Computed values

According to ωB97M-V//ωB97X-D3(BJ), the loss of neutral Se from gas-phase Se(CF3)⁺ to give CF3⁺ (remark: not checked against measurements) has a dissociation energy at 0 K of 1.63 eV.
According to scalar-relativistic r2SCAN, a neutral Fe atom interacting with a neutral Rh atom in vacuum (spin treatment: unrestricted, state: lowest found) has an expectation value of S² (1.2 Å apart) of 0.76, an expectation value of S² (1.3 Å apart) of 0.76, an expectation value of S² (1.4 Å apart) of 3.89, an expectation value of S² (1.5 Å apart) of 3.84, an expectation value of S² (1.6 Å apart) of 3.82 and an expectation value of S² (1.8 Å apart) of 8.81.
At the RPBE//r2SCAN+rVV10 level, the etch step *CuCl + *Cl → CuCl2(g) (the Cu is an adatom, and takes Cl from the terrace) on Cu(100) with 5.9×10¹⁴ Cl/cm² on its terrace (simulation cell with a 1.01 nm² cross-section parallel to the surface) (remark: not checked against measurements; the open-shell product is less sure) shows a reaction energy (to the separated products) of 1.33 eV and a desorption energy of the gaseous product of 1.76 eV.
At the r2SCAN+rVV10 level, an unsupported 5-cation-layer (111) slab cleaved from ferroelectric o-HfO2 (Pca21) (c-axis polarization, 2 H2O added to each side of the slab, in-plane cell area 45 Å²) (remark: not checked against measurements) shows an energy of the crystal that it was cut from relative to the bulk monoclinic (P21/c) phase of 44.8 meV per cation.
At the HSE06 on r2SCAN geometries level, a Ga atom (neighbours O at 1.87, 1.88, 1.96 and 2.12 Å; nearest metal Ga at 2.86 Å; 1.92 Å from the defect) with the most spin in its sphere at an O vacancy (charge +1; the missing O was bonded to 1 In and 2 Ga; nearest metals Ga at 1.9 Å, In at 2.6 Å, Ga at 2.8 Å, In at 3.2 Å and Ga at 3.5 Å) in a-In–Ga–Zn–O with cation ratio In:Ga:Zn = 2:3:1 (remark: not checked against measurements; a learned potential made the glass; it may ionize in a larger cell; this method's Ga and In couplings were 30 to 70% too small in two measured radicals; the isotropic part lacks core polarization; this form is never the stable one in HSE06) shows an isotropic ⁶⁹Ga hyperfine coupling of 2017 MHz, a principal ⁶⁹Ga hyperfine value (smallest in size) of 1969 MHz, a principal ⁶⁹Ga hyperfine value (middle in size) of 1970 MHz and a principal ⁶⁹Ga hyperfine value (largest in size) of 2110 MHz.
According to CCSD(T)//ωB97X-D3(BJ), the gas-phase EI fragmentation SiFBrI + e⁻ → [SiBrI]⁺ + F + 2e⁻ (remark: not checked against measurements) has a thermochemical threshold energy at 0 K of 13.61 eV.
At the transition-state theory on r2SCAN+rVV10 level, Mo(CO)6 adsorbed on a full inhibitor layer of trimethoxy(propyl)silane (bound by Si(nPr)(OMe)3 → SiC5H13O2* + CH2O* + ½ H2; 2.0 per nm²) on W(110) (clean surface) (cell footprint 1.48 nm²) (remark: not checked against measurements; with estimated vibrations) shows a Arrhenius activation energy of molecular desorption (250 °C) of 0.52 eV, a log10 of the prefactor of molecular desorption in s⁻¹ (250 °C) of 16.4, a log10 of the rate constant of molecular desorption in s⁻¹ (150 °C) of 10.2, a log10 of the rate constant of molecular desorption in s⁻¹ (250 °C) of 11.4 and a log10 of the rate constant of molecular desorption in s⁻¹ (350 °C) of 12.2.
At the HSE06 on r2SCAN geometries level, an O atom (bonded to 2 In and 2 Zn at 1.99 to 2.46 Å) in amorphous In-Zn oxide (In:Zn = 1:3) (defect-free, quenched sample 2) (remark: such values missed their lab check; a learned potential made the glass) shows a quadrupole coupling C_Q of ¹⁷O of 1.67 MHz.
At the LDA level, polar orthorhombic (Pca21) ZrO2 with B on 12.5% of the cation sites and compensating vacancies on 3.12% of the O sites (stress-free, one quasi-random Zr28B4O62 cell) (remark: not checked against measurements; the polar phase is strongly distorted) shows a lattice constant a of 5.185 Å, a lattice constant b of 5.072 Å and a lattice constant c of 4.982 Å.
At the r2SCAN-D4//ωB97X-D3(BJ) level, the gas-phase dissociative ionization e⁻ + RuCpEt → RuCp + C2H5⁺ + 2 e⁻ (remark: not checked against measurements) shows a thermochemical threshold energy at 0 K of 11.36 eV.
According to HSE06-D3(BJ)//r2SCAN+rVV10, the reaction N-H* + Ru(chd)(CO)3 → N-Ru(CO)3(chd·H)* (Ru(chd)(CO)3 = tricarbonyl(1,3-cyclohexadiene)ruthenium) on amorphous Si3N4 with 4.3 NH2 and 4.3 NH per nm² (1.16 nm² cell) (remark: not checked against measurements; its edge-sharing tetrahedra may be unusually reactive; one patch of a glass that a learned potential made; the slab has a lower form) has a reaction energy (from the separated reactants to the adsorbed products) of 0.45 eV.
At the r2SCAN+rVV10 level, a short-circuited SrMoO3(001)/wurtzite AlN(0001)/SrMoO3(001) capacitor with MoO2-terminated electrodes (8 cation planes thick, cubic perovskite SrMoO3 strained to fit the film, single domain, planes counted from the interface that the polarization points away from) (remark: not checked against measurements; an electrode reconstructed; an interface reacted) shows a density of states at the Fermi level in cation plane 1 of 0.0090 per eV per cation, a density of states at the Fermi level in cation plane 2 of 0.00060 per eV per cation, a density of states at the Fermi level in cation plane 3 of 6e-05 per eV per cation, a density of states at the Fermi level in cation plane 4 of 9.5e-06 per eV per cation, a density of states at the Fermi level in cation plane 5 of 1.7e-05 per eV per cation and a density of states at the Fermi level in cation plane 6 of 0.00015 per eV per cation.
According to harmonic transition-state theory on RPBE//rev-vdW-DF2, the reaction Al(Me-amd)(CH3)* → Al(CH3)* + Me-amd* on Al-terminated RuAl(100) (Me-amd: N,N'-dimethylacetamidinate) has a log10 of the forward rate constant in s⁻¹ (200 °C) of 9.1, a log10 of the forward rate constant in s⁻¹ (300 °C) of 10.0, a log10 of the forward rate constant in s⁻¹ (400 °C) of 10.6 and a log10 of the backward rate constant in s⁻¹ (300 °C, per site at unit coverages) of 9.6.
At the r2SCAN level, a free-standing 0.45 nm diameter [10-10] nanowire of NbSi2 (P6222) (9 atoms per repeat, as Nb3Si6, 300 K, current along the wire) (remark: not checked against measurements; partly reconstructed from the ideal cut) shows a ballistic conductance (Fermi level shifted by -0.2 eV) of 2.45 G₀, a ballistic conductance (Fermi level shifted by -0.1 eV) of 2.09 G₀, a ballistic conductance (Fermi level shifted by +0.1 eV) of 1.22 G₀ and a ballistic conductance (Fermi level shifted by +0.2 eV) of 1.70 G₀.
According to HSE06, C adsorbed on free-standing single-layer 2H-WS2 (remark: the same atoms are lower as another defect; such values missed their lab check) has a transition level above valence band (+2/+1) of -0.40 eV, a transition level below conduction band (+2/+1) of 2.76 eV, a transition level relative to the vacuum level (+2/+1) of -6.51 eV, a transition level above valence band (+1/0) of 1.02 eV, a transition level below conduction band (+1/0) of 1.34 eV and a transition level relative to the vacuum level (+1/0) of -5.09 eV.
At the RPBE//rev-vdW-DF2 level, the RhSi (201) surface (Pnma) (outer planes as cut: RhSi/Rh/Si/Si at depths of 0.0/0.3/0.6/1.0 Å, axes: 5.6 × 3.1 × 6.4 Å) (remark: not checked against measurements) shows a surface energy of 2.01 J/m2.